DFT results

When the C interstitial in GaAs (charge +1, spin 1/2, about C2v symmetry, nucleus: Ga with 4 As at 2.43 to 2.46 Å, 3.47 Å from the atom with the most spin, mean of 4 alike) is calculated with PBEsol on HSE06 geometries, the net spin on the atom (in its Voronoi cell) is 0.031 electrons.